Simulation summary

compound	space group	method	result
Ag3OsCl2F6	C2/m	DFT-r2SCAN	maximum spin moment within an atomic sphere 1.37 μB
Hf2AlSn	P2_1/m	DFT-r2SCAN	real part of the relative permittivity at 633 nm 4.6; ε2 at 633 nm 20
Y3Mg3RhAu2	P-62m	DFT-r2SCAN	imaginary part of the interband dielectric function at 3 eV 8.6; imaginary part of the interband dielectric function at 5 eV 4.8
Mg2GaAl3	R-3m	DFT-r2SCAN	magnitude of the Ga quadrupole coupling constant 11.0 MHz; highest-frequency Ga NQR line 5.51 MHz; Al-site Vzz 0.67 ×10²¹ V/m²; Al quadrupolar asymmetry parameter ηQ 0.99; magnitude of the Al quadrupole coupling constant 2.39 MHz; highest-frequency Al NQR line 0.634 MHz
CoGe2	Fm-3m	DFT-r2SCAN	bulk modulus K 140 GPa
MgCr2Ge4O12	C2	r2SCAN+U	average net Bader charge per Mg atom 1.77 e; average net Bader charge per Cr atom 1.93 e; average net Bader charge per Ge atom 2.51 e; average net Bader charge per O atom -1.31 e
KCuPO4·H2O	P2_1/c	DFT-r2SCAN	convex hull distance ΔE_hull 1 meV per atom; atomisation energy per atom 4.42 eV per atom; density 3.00 g cm⁻³
Zr2TaAlB8	P6/mmm	DFT-r2SCAN	11 component of the elastic stiffness tensor in Voigt notation 581 GPa; 12 component of the elastic stiffness tensor in Voigt notation 64.6 GPa; 13 component of the elastic stiffness tensor in Voigt notation 112 GPa; 33 component of the elastic stiffness tensor in Voigt notation 426 GPa; 44 component of the elastic stiffness tensor in Voigt notation 117 GPa
IrAu2Sn6	Immm	DFT-r2SCAN	iridium 5d density of states at the Fermi energy per eV per iridium atom 0.51; gold 5d density of states at the Fermi energy per eV per gold atom 0.12; tin 5s density of states at the Fermi energy per eV per tin atom 0.13; tin 5p density of states at the Fermi energy per eV per tin atom 0.35
K5PuO6	C2/m	r2SCAN+U	occupation n_2p per O atom 4.8; centre of gravity of the occupied O 2p states with respect to the top of the valence band -1.31 eV
ScZrPdAu	F-43m	DFT-r2SCAN	unscreened plasma energy of the conduction electrons 5.14 eV; energy of the lowest plasmon mode 12.16 eV; −Re(ε)/Im(ε) at a wavelength of 633 nm 0.68; solar energy absorption of an opaque layer 40 %; VLT (10 nm film) 54 %; average imaginary part of the interband relative permittivity (800–2500 nm) 23
SrLaAu	Cmcm	DFT-r2SCAN	imaginary part of the interband dielectric function at 0.5 eV 75; imaginary part of the interband dielectric function at 0.75 eV 49; imaginary part of the interband dielectric function at 1 eV 32; imaginary part of the interband dielectric function at 1.25 eV 25; imaginary part of the interband dielectric function at 1.5 eV 23; imaginary part of the interband dielectric function at 2 eV 13
Sr3RhN3	P63/m	DFT-r2SCAN	magnetic moment on the rhodium atom 0.19 μB; magnetic moment on the nitrogen atom 0.09 μB
CuCoO3	R-3	r2SCAN+U	Cu-site Vzz 0.27 ×10²¹ V/m²; Cu quadrupolar asymmetry parameter ηQ 0.00; magnitude of the Cu quadrupole coupling constant 1.43 MHz; highest-frequency Cu NQR line 0.713 MHz; Co-site Vzz -1.50 ×10²¹ V/m²; Co quadrupolar asymmetry parameter ηQ 0.00
KMoO2(PO4)	Fddd	DFT-r2SCAN	occupation n_2p per O atom 4.9; centre of gravity of the occupied O 2p states with respect to the top of the valence band -2.52 eV
LiCrP2S6	C2/c	r2SCAN+rVV10 shifted to the HSE06 gap	refractive index at 589 nm at 8° to the c axis 2.42; refractive index (589 nm, nearly ⊥ bc plane) 2.56; b-axis refractive index at 589 nm 2.69